{"formula": "trigonal Cd4Hg4Te7Se", "sg": "No. 156", "xc": "DFT-PBEsol", "lattice constant a [Å]": 9.126, "lattice constant c [Å]": 7.476, "density [g/cm³]": 6.850, "mean distance to the nearest neighbour [Å]": 2.765}